DFT results

Task: estimate the PBEsol result for the (11-20) surface of Cu2GaAlO4 [P-3m1] (5.8 Å film).
Answer: mean nearest-neighbor separation 1.829 Å, separation of the film's two opposite outermost atomic planes 4.639 Å and separation of the closest pair of atoms 1.771 Å

Q: What does PBEsol give for a film, in (100) orientation, of O2 Zr1 (about 8 Å thick, with selenium in place of the outermost oxygen)?
A: The mean nearest-neighbor separation is 2.333 Å, the thickness between the outermost atoms is 7.775 Å and the distance from a substituted site to the nearest host atom in the film is 2.883 Å.

Q: What does PBEsol give for the (11-20) surface of MgHgZnS3 [P3m1] (7.9 Å film)?
A: The mean nearest-neighbor separation is 2.356 Å, the separation of the film's two opposite outermost atomic planes is 6.791 Å and the separation of the closest pair of atoms is 2.243 Å.

Q: What does r²SCAN give for ordered In0.5Al0.5P(100) [P-4m2] (10.0 Å thin film)?
A: The mean nearest-neighbor separation is 2.418 Å, the separation of the film's two opposite outermost atomic planes is 8.674 Å and the separation of the closest pair of atoms is 2.319 Å.

Task: estimate the PBEsol result for Ir1 Ru1(11-20) [P-6m2] (9.5 Å thin film).
Answer: mean nearest-neighbor separation 2.587 Å, separation of the film's two opposite outermost atomic planes 7.877 Å and separation of the closest pair of atoms 2.561 Å

Task: estimate the PBE result for Al1 Mn3 Zn2(110) [P4/mmm] (5.8 Å thin film).
Answer: mean nearest-neighbor separation 2.607 Å, separation of the film's two opposite outermost atomic planes 4.124 Å and separation of the closest pair of atoms 2.576 Å

Task: estimate the PBEsol result for a sheet of Zr3Cl4F2.
Answer: mean nearest-neighbor separation 2.389 Å, thickness between the outermost atoms 3.558 Å, cell length a 5.610 Å, mean separation ⟨d⟩ between chlorine and its 3 closest neighbors 2.577 Å and mean separation ⟨d⟩ between fluorine and its 3 closest neighbors 2.238 Å

Q: What does r²SCAN give for matlockite-type SrFBr(100) (6.3 Å thin film)?
A: The mean nearest-neighbor separation is 2.690 Å, the separation of the film's two opposite outermost atomic planes is 4.412 Å and the separation of the closest pair of atoms is 2.378 Å.

Q: What does r²SCAN give for As2 Cd1 Sn1(11-20) [R-3m] (6.0 Å thin film)?
A: The mean nearest-neighbor separation is 2.689 Å, the separation of the film's two opposite outermost atomic planes is 4.046 Å and the separation of the closest pair of atoms is 2.663 Å.

Q: What does rev-vdW-DF2 give for a 2D sheet of Sc2 Se2 Te1 [R3m] (3-layer)?
A: The mean nearest-neighbor separation is 2.739 Å, the thickness between the outermost atoms is 25.69 Å and the average layer-to-layer distance is 9.614 Å.

Task: estimate the PBE result for the (100) surface of ScPO4 [I-4] (8.6 Å film).
Answer: mean nearest-neighbor separation 1.603 Å, separation of the film's two opposite outermost atomic planes 8.257 Å and separation of the closest pair of atoms 1.476 Å

Q: What does PBEsol give for a film, in (110) orientation, of In1 Sb1 (about 9 Å thick, with nitrogen in place of the outermost antimony)?
A: The mean nearest-neighbor separation is 2.370 Å, the thickness between the outermost atoms is 5.316 Å and the distance from a substituted site to the nearest host atom in the film is 2.110 Å.